When an O atom (bonded to 1 In and 2 Ga; 3.64 Å from the defect) at interstitial H (charge +1; as a hydroxyl; nearest metals Ga at 2.3 Å, In at 2.4 Å, In at 2.6 Å, Ga at 2.7 Å and In at 2.9 Å) in amorphous oxide of In and Ga in the atomic ratio 1:2 is calculated with r²SCAN (remark: not checked against measurements; a learned potential made the glass; without the cell's charged background, about 0.2 eV higher per unit of positive charge; with the core hole its sign may differ), the initial-state ΔBE(O 1s) vs. the O mean in the defect-free film is -0.17 eV and the O 1s binding energy shift in the initial-state approximation, relative to the same atom without the defect is 0.01 eV. When an O atom (bonded to 4 In; 2.53 Å from the defect) at interstitial H (charge -1; as H on metal; nearest metals In at 1.8 Å, Zn at 2.0 Å, In at 2.6 Å, Ga at 3.0 Å and Ga at 3.2 Å) in amorphous In-Ga-Zn oxide (In:Ga:Zn = 4:1:1) is calculated with r²SCAN (remark: not checked against measurements; a learned potential made the glass; usually not the lowest form at this charge; without the cell's charged background, about 0.2 eV higher per unit of positive charge; with the core hole its sign may differ), the initial-state ΔBE(O 1s) vs. the O mean in the defect-free film is 0.16 eV and the O 1s binding energy shift in the initial-state approximation, relative to the same atom without the defect is -0.02 eV. We ran r²SCAN on an O atom (bonded to 1 In and 3 Zn; 2.68 Å from the defect) at an O vacancy holding one H (charge -1; as H on metal; the missing O was bonded to 1 In and 3 Zn; nearest metals Zn at 1.6 Å, Zn at 1.9 Å, In at 2.1 Å, Zn at 2.5 Å and Zn at 3.1 Å) in amorphous oxide of In and Zn in the atomic ratio 1:5 (remark: not checked against measurements; a learned potential made the glass; it may ionize in a larger cell; metals trap two of the electrons, and in HSE06 such forms are almost never as stable as charge +1; without the cell's charged background, about 0.2 eV higher per unit of positive charge; with the core hole its sign may differ) and found that its initial-state ΔBE(O 1s) vs. the O mean in the defect-free film is -0.05 eV and its O 1s binding energy shift in the initial-state approximation, relative to the same atom without the defect is -0.29 eV. We ran r²SCAN on an O atom (bonded to 1 Ga and 2 Zn; 3.60 Å from the defect) at an O vacancy holding one H (charge -1; as H on metal; the missing O was bonded to 3 Ga; nearest metals Ga at 1.7 Å, Ga at 2.0 Å, Ga at 2.2 Å, Ga at 3.0 Å and Zn at 3.3 Å) in InGaZnO4 (amorphous, quench rate = 3 K/ps) (remark: not checked against measurements; a learned potential made the glass; metals trap two of the electrons, and in HSE06 such forms are almost never as stable as charge +1; without the cell's charged background, about 0.2 eV higher per unit of positive charge; with the core hole its sign may differ) and found that its initial-state ΔBE(O 1s) vs. the O mean in the defect-free film is -0.38 eV and its O 1s binding energy shift in the initial-state approximation, relative to the same atom without the defect is -0.11 eV. We ran r²SCAN on an O atom (bonded to 1 In and 2 Ga; 2.80 Å from the defect) at an O vacancy (charge 0; the missing O was bonded to 1 Ga and 3 Zn; nearest metals Ga at 1.4 Å, Zn at 1.7 Å, Zn at 1.7 Å, Zn at 2.3 Å and Zn at 3.3 Å) in a-InGaZnO (In:Ga:Zn = 1:1:2) (remark: not checked against measurements; a learned potential made the glass; with the core hole its sign may differ) and found that its initial-state ΔBE(O 1s) vs. the O mean in the defect-free film is 0.06 eV and its O 1s binding energy shift in the initial-state approximation, relative to the same atom without the defect is -0.19 eV. We ran r²SCAN on an O atom (bonded to 2 In and 2 Ga; 2.82 Å from the defect) at interstitial H (charge -1; as a hydroxyl; nearest metals Ga at 2.6 Å, In at 2.6 Å, In at 2.6 Å, Ga at 3.1 Å and In at 3.2 Å) in amorphous oxide of In and Ga in the atomic ratio 1:1 (remark: not checked against measurements; a learned potential made the glass; it may ionize in a larger cell; metals trap two of the electrons, and in HSE06 such forms are almost never as stable as charge +1; includes a lasting rearrangement of the glass; without the cell's charged background, about 0.2 eV higher per unit of positive charge; with the core hole its sign may differ) and found that its initial-state ΔBE(O 1s) vs. the O mean in the defect-free film is 0.24 eV and its O 1s binding energy shift in the initial-state approximation, relative to the same atom without the defect is -0.60 eV. We ran r²SCAN on an O atom (neighbours Zn at 1.89 Å (which has 4 O), Zn at 2.01 Å (4 O), Zn at 2.02 Å (4 O), In at 2.31 Å (5 O); 3.3 Å from the defect) at an O vacancy (charge +2; the missing O was bonded to 2 In and 2 Zn; nearest metals In at 2.1 Å, Zn at 2.4 Å, In at 2.5 Å, Zn at 2.7 Å and Zn at 2.9 Å) in a-InGaZnO (In:Ga:Zn = 5:1:3) (remark: not checked against measurements; a learned potential made the glass; includes a lasting rearrangement of the glass; without the cell's charged background, about 0.2 eV higher per unit of positive charge; with the core hole its sign may differ) and found that its initial-state ΔBE(O 1s) vs. the O mean in the defect-free film is -0.19 eV and its O 1s binding energy shift in the initial-state approximation, relative to the same atom without the defect is 0.37 eV. When an O atom (bonded to 2 In, 1 Ga and 1 Zn; 3.56 Å from the defect) at an O vacancy with one H 3.4 Å away (charge -1; as H on metal; the missing O was bonded to 2 In, 1 Ga and 1 Zn; the metals nearest to the vacant site are In at 1.5 Å, In at 1.8 Å, In at 2.6 Å, In at 2.8 Å and Ga at 3.4 Å) in a-InGaZnO (In:Ga:Zn = 2:3:1) is calculated with r²SCAN (remark: not checked against measurements; a learned potential made the glass; metals trap two of the electrons, and in HSE06 such forms are almost never as stable as charge +1; without the cell's charged background, about 0.2 eV higher per unit of positive charge; with the core hole its sign may differ), the initial-state ΔBE(O 1s) vs. the O mean in the defect-free film is 0.45 eV and the O 1s binding energy shift in the initial-state approximation, relative to the same atom without the defect is 0.11 eV. When an O atom (bonded to 3 Ga; 2.79 Å from the defect) at interstitial H (charge -1; as a hydroxyl; nearest metals Ga at 2.4 Å, Ga at 2.5 Å, Zn at 2.8 Å, Ga at 2.9 Å and Ga at 3.0 Å) in amorphous Ga-Zn oxide (Ga:Zn = 5:1) is calculated with r²SCAN (remark: not checked against measurements; a learned potential made the glass; metals trap two of the electrons; includes a lasting rearrangement of the glass; without the cell's charged background, about 0.2 eV higher per unit of positive charge; with the core hole its sign may differ), the initial-state ΔBE(O 1s) vs. the O mean in the defect-free film is -0.17 eV and the O 1s binding energy shift in the initial-state approximation, relative to the same atom without the defect is -0.23 eV. We ran r²SCAN on an O atom (bonded to 1 In and 3 Zn; to 2 In and 2 Zn without the defect; 3.23 Å from the defect) at interstitial H (charge -1; as H on metal; nearest metals Zn at 1.7 Å, In at 1.9 Å, Zn at 2.8 Å, Zn at 3.0 Å and Zn at 3.4 Å) in amorphous In-Zn oxide (In:Zn = 2:1) (remark: not checked against measurements; a learned potential made the glass; usually not the lowest form at this charge; includes a lasting rearrangement of the glass; without the cell's charged background, about 0.2 eV higher per unit of positive charge; with the core hole its sign may differ) and found that its initial-state ΔBE(O 1s) vs. the O mean in the defect-free film is 0.03 eV and its O 1s binding energy shift in the initial-state approximation, relative to the same atom without the defect is 0.08 eV. When an O atom (bonded to 2 In and 1 Ga; 3.77 Å from the defect) at interstitial H (charge -1; as H on metal; nearest metals Zn at 1.7 Å, Ga at 1.8 Å, In at 2.6 Å, Ga at 3.0 Å and Zn at 3.0 Å) in a-InGaZnO (In:Ga:Zn = 2:1:3) is calculated with r²SCAN (remark: not checked against measurements; a learned potential made the glass; usually not the lowest form at this charge; without the cell's charged background, about 0.2 eV higher per unit of positive charge; with the core hole its sign may differ), the initial-state ΔBE(O 1s) vs. the O mean in the defect-free film is -0.47 eV and the O 1s binding energy shift in the initial-state approximation, relative to the same atom without the defect is -0.04 eV. We ran r²SCAN on an O atom (bonded to 3 Zn; 2.51 Å from the defect) at an O vacancy (charge +2; the missing O was bonded to 3 Zn; nearest metals Zn at 2.1 Å, Zn at 2.2 Å, Zn at 2.8 Å, Zn at 2.8 Å and Zn at 3.2 Å) in amorphous oxide of In and Zn in the atomic ratio 1:2 (remark: not checked against measurements; a learned potential made the glass; without the cell's charged background, about 0.2 eV higher per unit of positive charge; with the core hole its sign may differ) and found that its initial-state ΔBE(O 1s) vs. the O mean in the defect-free film is -0.04 eV and its O 1s binding energy shift in the initial-state approximation, relative to the same atom without the defect is 0.35 eV.